clean (110)-oriented copper surface, recoil ejection of Cu from the surface, kick 25° from the outward normal at a random open azimuth to the Cu atom, which has 7 Cu-Cu bonds to the surface and is outermost, 0.72 nm² cell at 0 K, one trajectory after a recoil of 6.516 eV by r2SCAN molecular dynamics -> copper height increase Δh at 130.84 fs 3.52 Å, copper height increase Δh at 167.59 fs 4.00 Å